{"compound": "Si dangling bond (backed by three O) with added S near the interface of SiO2 on Si0.75Ge0.25(110) strained to Si", "system": "4.3 Å into the amorphous SiO2 from interface 2", "method": "r²SCAN", "remark": "one site in one model; shallow levels aren't counted; a lower structure may be missing", "stable charge state at the VBM of Si0.75Ge0.25 [e]": 0.00, "stable charge state at the CBM of Si0.75Ge0.25 [e]": -1}